Simulation summary

Calculations on CsTlUCl6 [P-31c, no. 163] with r2SCAN+U yield an electrons per atom (filled shells, Cs 5p) of 6.0, a band centre from the valence band top (filled shells, Cs 5p) of -7.23 eV, an electrons per atom (filled shells, Tl 6s) of 2.0, a band centre from the valence band top (filled shells, Tl 6s) of -3.89 eV, an electrons per atom (filled shells, Tl 6p) of 0.6 and an electrons per atom (filled shells, U 6d) of 2.2.
With r²SCAN, we obtain for Ra2ScReO6 [Fm-3m, no. 225] an electrons per atom (filled shells, Sc 3d) of 1.3, a band centre from the Fermi level (filled shells, Sc 3d) of -4.59 eV, an electrons per atom (filled shells, Re 5d) of 4.4, a band centre from the Fermi level (filled shells, Re 5d) of -4.86 eV, an electrons per atom (filled shells, O 2p) of 5.1 and a band centre from the Fermi level (filled shells, O 2p) of -4.31 eV.
Calculations on KOsP [P4/nmm, no. 129] with r2SCAN+rVV10 yield an electrons per atom (filled shells, K 3p) of 6.0, a band centre from the Fermi level (filled shells, K 3p) of -15.36 eV, an electrons per atom (filled shells, Os 5d) of 7.2, a band centre from the Fermi level (filled shells, Os 5d) of -2.97 eV, an electrons per atom (filled shells, P 3p) of 3.6 and a band centre from the Fermi level (filled shells, P 3p) of -4.49 eV.
With r²SCAN, we obtain for BaCuMgSe3 [Cmcm, no. 63] an electrons per atom (filled shells, Ba 5p) of 6.0, a band centre from the Fermi level (filled shells, Ba 5p) of -12.62 eV, an electrons per atom (filled shells, Cu 3d) of 9.6, a band centre from the Fermi level (filled shells, Cu 3d) of -2.25 eV, an electrons per atom (filled shells, Se 4p) of 5.2 and a band centre from the Fermi level (filled shells, Se 4p) of -2.17 eV.
With r2SCAN+rVV10, we obtain for Nb4SiTe4 [Pbam, no. 55] an electrons per atom (filled shells, Nb 4d) of 4.3, a band centre from the Fermi level (filled shells, Nb 4d) of -2.31 eV, an electrons per atom (filled shells, Si 3p) of 2.7, an electrons per atom (filled shells, Te 5s) of 1.8, a band centre from the Fermi level (filled shells, Te 5s) of -11.10 eV and an electrons per atom (filled shells, Te 5p) of 4.2.
With r²SCAN, we obtain for Ti3Pd3Au2 [P4/mmm, no. 123] an electrons per atom (filled shells, Ti 3d) of 2.8, a band centre from the Fermi level (filled shells, Ti 3d) of -2.20 eV, an electrons per atom (filled shells, Pd 4d) of 9.2, a band centre from the Fermi level (filled shells, Pd 4d) of -3.63 eV, an electrons per atom (filled shells, Au 5d) of 9.6 and a band centre from the Fermi level (filled shells, Au 5d) of -5.25 eV.
With r²SCAN, we obtain for ScCoIrAl [F-43m, no. 216] an electrons per atom (filled shells, Sc 3d) of 2.0, a band centre from the Fermi level (filled shells, Sc 3d) of -2.92 eV, an electrons per atom (filled shells, Co 3d) of 7.9, a band centre from the Fermi level (filled shells, Co 3d) of -2.10 eV, an electrons per atom (filled shells, Ir 5d) of 8.1 and a band centre from the Fermi level (filled shells, Ir 5d) of -3.37 eV.
With r²SCAN, we obtain for CrFeRh2 [I-4m2] an electrons per atom (filled shells, Cr 3d) of 4.9, a band centre from the Fermi level (filled shells, Cr 3d) of -2.34 eV, an electrons per atom (filled shells, Fe 3d) of 6.5, a band centre from the Fermi level (filled shells, Fe 3d) of -3.40 eV, an electrons per atom (filled shells, Rh 4d) of 8.3 and a band centre from the Fermi level (filled shells, Rh 4d) of -2.88 eV.
With r²SCAN, we obtain for Y2Ni4In3 [Cmce, no. 64] an electrons per atom (filled shells, Y 4d) of 2.1, a band centre from the Fermi level (filled shells, Y 4d) of -2.42 eV, an electrons per atom (filled shells, Ni 3d) of 8.9, a band centre from the Fermi level (filled shells, Ni 3d) of -1.78 eV, an electrons per atom (filled shells, In 5s) of 1.1 and a band centre from the Fermi level (filled shells, In 5s) of -6.27 eV.
Calculations on La2Mn12GaGe11 [Cm, no. 8] with r²SCAN yield an electrons per atom (filled shells, La 5d) of 2.6, a band centre from the Fermi level (filled shells, La 5d) of -3.11 eV, an electrons per atom (filled shells, La 4f) of 0.2, a band centre from the Fermi level (filled shells, La 4f) of -2.03 eV, an electrons per atom (filled shells, Mn 3d) of 5.7 and a band centre from the Fermi level (filled shells, Mn 3d) of -2.90 eV.
Calculations on PbBiBS4 [P2_1, no. 4] with r2SCAN+rVV10 yield an electrons per atom (filled shells, B 2p) of 2.3, an electrons per atom (filled shells, S 3p) of 4.5 and a band centre from the valence band top (filled shells, S 3p) of -2.21 eV.
Calculations on AuScSnSe3 [Pnma, no. 62] with r2SCAN+rVV10 yield an electrons per atom (filled shells, Se 4p) of 4.6 and a band centre from the valence band top (filled shells, Se 4p) of -3.14 eV.
With r²SCAN, we obtain for U4C2N [R-3m, no. 166] an electrons per atom (filled shells, U 6d) of 2.3, a band centre from the Fermi level (filled shells, U 6d) of -2.89 eV, an electrons per atom (filled shells, U 5f) of 2.9, a band centre from the Fermi level (filled shells, U 5f) of -1.00 eV, an electrons per atom (filled shells, C 2p) of 2.9 and a band centre from the Fermi level (filled shells, C 2p) of -2.36 eV.
With r²SCAN, we obtain for La2CuGaS5 [Cmc2_1, no. 36] an electrons per atom (filled shells, La 5d) of 1.8, an electrons per atom (filled shells, La 4f) of 0.2, a band centre from the valence band top (filled shells, La 4f) of -1.87 eV, an electrons per atom (filled shells, Cu 3d) of 9.7, a band centre from the valence band top (filled shells, Cu 3d) of -1.77 eV and an electrons per atom (filled shells, Ga 4s) of 1.0.
Calculations on Ag3ZnAl6 [P-3m1, no. 164] with r²SCAN yield an electrons per atom (filled shells, Ag 4d) of 9.8, a band centre from the Fermi level (filled shells, Ag 4d) of -5.85 eV, an electrons per atom (filled shells, Zn 3d) of 10, a band centre from the Fermi level (filled shells, Zn 3d) of -7.95 eV, an electrons per atom (filled shells, Al 3p) of 2.3 and a band centre from the Fermi level (filled shells, Al 3p) of -4.35 eV.
Calculations on ordered Y4Sn2.5Ge0.5 [I-4, no. 82] with r²SCAN yield an electrons per atom (filled shells, Y 4d) of 2.0, a band centre from the Fermi level (filled shells, Y 4d) of -2.19 eV, an electrons per atom (filled shells, Sn 5s) of 1.4, a band centre from the Fermi level (filled shells, Sn 5s) of -7.53 eV, an electrons per atom (filled shells, Sn 5p) of 3.2 and a band centre from the Fermi level (filled shells, Sn 5p) of -2.12 eV.